Computed values

When ordered Si₀.₅Ge₀.₅ (Imm2) is calculated with GFN1-xTB (tight binding), the calculated occupied-unoccupied gap is 0.000 eV.

We ran r2SCAN+D3(BJ) on substitutional P in tellurium (P3₁21) (substitution level 1/27) and found that its calculated occupied-unoccupied gap is 0.000 eV.

We ran PBE0 on Mo substituting for Sb in NaLiSbNbO6 (R3) (1 in 4) and found that its calculated occupied-unoccupied gap is 2.332 eV, its total magnetization of the cell is 1 Bohr magnetons and its largest local spin magnetic moment μ_spin is 0.436 Bohr magnetons.

When In2Sc2Cd2O7N (R3m) (far pair) is calculated with HSEsol, the calculated occupied-unoccupied gap is 0.000 eV, the total magnetization of the cell is 2 Bohr magnetons and the largest local spin magnetic moment μ_spin is 0.639 Bohr magnetons.

When a neutral Bi antisite on the As site in InGaAsBi (R3m) (28 atoms/cell) is calculated with HSE06 (remark: doubtful: the step to a band edge, which was taken from another method's bands, may not hold here), the calculated occupied-unoccupied gap is 0.000 eV.

When a neutral Sn antisite on the Si site in SnSi₂Ge₃ (I4̄m2) (54-atom supercell at +1% (001) epitaxial strain) is calculated with PBEsol, the calculated occupied-unoccupied gap is 0.086 eV.

When In₃PAsSb (Cm) is calculated with r2SCAN+D3(BJ), the calculated occupied-unoccupied gap is 0.102 eV.

We ran PBE on Ga substituting for Sn (next to 6 Se) in a sheet of Sn2Se3S (1 in 12) and found that its calculated occupied-unoccupied gap is 0.000 eV.

When Mn₅O₈ (C2/m) is calculated with PBE, the calculated occupied-unoccupied gap is 0.000 eV.

When a neutral O monovacancy in double perovskite MoNiBa₂O₆ (Fm3̄m) (30 atoms/cell) is calculated with PBE, the calculated occupied-unoccupied gap is 0.000 eV.

When ordered InP₀.₆As₀.₄ (Cm) is calculated with PBEsol, the calculated occupied-unoccupied gap is 0.086 eV.

When a neutral Te monovacancy (site 2 of 3) in Mg₇SeTe₆ (R3̄m) (42 atoms/cell) is calculated with PBEsol0, the calculated occupied-unoccupied gap is 0.338 eV.

We ran LDA on substitutional P on the S site (next to 3 W) in ordered W₀.₅Mo₀.₅STe (P3m1) (dopant: P, 25%) and found that its calculated occupied-unoccupied gap is 0.000 eV.

We ran PBE0 on a neutral K monovacancy (9-fold site) in CdK₄P₂ (R3̄m) (28 atoms/cell) and found that its calculated occupied-unoccupied gap is 1.396 eV, its total magnetization of the cell is 1 Bohr magnetons and its largest local spin magnetic moment μ_spin is 0.119 Bohr magnetons.

When substitutional C on the B site in GaB₂As₃ (Imm2) (dopant: C, 25%) is calculated with LDA, the calculated occupied-unoccupied gap is 0.000 eV.

We ran LDA on substitutional Sb on the Sn site in ordered Sn₀.₂₅Si₀.₇₅ (P3m1) (substitution level 1/9) and found that its calculated occupied-unoccupied gap is 0.000 eV.

We ran PBEsol on Br substituting for S in pyrite-type RuS2 (Pa-3) (1 in 16) and found that its calculated occupied-unoccupied gap is 0.000 eV.

When substitutional Cl on the S site in cooperite (platinous sulfide) (-0.75% biaxial strain in the (001) plane, 1/16 doping) is calculated with PBE, the calculated occupied-unoccupied gap is 0.000 eV.

When substitutional Br on the Se site in ordered MgS₀.₂₅Se₀.₂₅Te₀.₅ (Pm) (substitution level 1/4) is calculated with PBE0, the calculated occupied-unoccupied gap is 0.000 eV.

When a neutral H interstitial in Bi₃As₅ (R3m) (32 atoms/cell) is calculated with PBE, the calculated occupied-unoccupied gap is 0.000 eV.

We ran rVV10 on substitutional N on the S site in MoSTe (P6₃mc) (dopant: N, 25%) and found that its calculated occupied-unoccupied gap is 0.000 eV.

We ran PBEsol on substitutional Cl on the S site (site 2 of 2) in ordered CdS₀.₄Se₀.₂Te₀.₄ (Cm) (substitution level 1/6) (remark: doubtful: the moment doesn't fit the electron count, so bands are partly filled on this k-mesh) and found that its calculated occupied-unoccupied gap is 0.000 eV.

We ran rVV10 on GeSb₂Se₂Te₂ (R3m) and found that its calculated occupied-unoccupied gap is 0.141 eV.

We ran PBEsol+D3(BJ) on Si substituting for P in AlGaNP (R3m) (1 in 7) and found that its calculated occupied-unoccupied gap is 0.000 eV.

When a neutral Mo monovacancy (next to 3 S and 3 Te) in ordered MoSSe₀.₅Te₀.₅ (P3m1) (24 atoms/cell) is calculated with rev-vdW-DF2 (remark: doubtful: the moment doesn't fit the electron count, so bands are partly filled on this k-mesh), the calculated occupied-unoccupied gap is 0.000 eV.

When a neutral Sb antisite on the Ni site in Ni₂SbPS₆ (P31m) (30 atoms/cell) is calculated with rev-vdW-DF2, the calculated occupied-unoccupied gap is 0.000 eV.

When substitutional As on the Ge site (site 2 of 7) in ordered Ge₀.₈₇₅Si₀.₁₂₅ (R3m) (dopant: As, 14.3%) is calculated with PBE, the calculated occupied-unoccupied gap is 0.000 eV.

When substitutional Li on the Zn site in ZnBaSbF (P4/nmm) (substitution level 1/8) is calculated with r2SCAN, the calculated occupied-unoccupied gap is 0.000 eV.

When a neutral Li monovacancy (6-fold site) in Li₄NI (R3̄m) (24 atoms/cell) is calculated with PBE, the calculated occupied-unoccupied gap is 0.000 eV.

When substitutional Bi on the Zr site (site 2 of 2) in TiZr₂S₃Se₃ (P3m1) (substitution level 1/8) is calculated with PBE+D3(BJ), the calculated occupied-unoccupied gap is 0.000 eV.

When PtTiS₂Se₂ (P3m1) is calculated with r2SCAN+rVV10, the calculated occupied-unoccupied gap is 0.168 eV.

We ran B3LYP on substitutional Br on the S site (next to 2 Si) in ordered Sn₀.₅Si₀.₅S₂ (P4̄m2) (substitution level 1/16) and found that its calculated occupied-unoccupied gap is 0.000 eV.